Simulation summary

Q: What does DFT-LDA give for Ag3Ni3In2Sb2 (space group Pmm2)?
A: The cell volume per atom is 18.4 A^3/atom.

Q: What does r2SCAN meta-GGA give for Pb2FeTaO6 (space group Fm-3m) (spins alternating (111) planes)?
A: The cell volume per atom is 12.8 A^3/atom.